crystal  space group  case  functional  remark  result
CsGdMnSe3  #63  point defect I_Se (next to 2 Mn), 1 in 18  DFT (PBEsol)  not the ground state  a-axis lattice constant 4.175 Å; b 15.91 Å; cell parameter along the c axis 11.06 Å; mean distance between the dopant and its 2 nearest neighbours 2.832 Å; lattice volume change on a per-atom basis 1.498 %
Hf3ZrIn3  #176  (0001) facet, 10.0 Å film  DFT (PBEsol)  -  specific surface energy 1.41 J m⁻²
SnAs  #160  2D sheet, 2 layers  HSE06+D3(BJ)  -  computed bandgap 0.98 eV
RhGe4  #152  point defect Pb_Ge (site 1 of 3), 1 in 24  r2SCAN meta-GGA  -  N(E) within ~0.4 eV of EF 0.253 states/eV per atom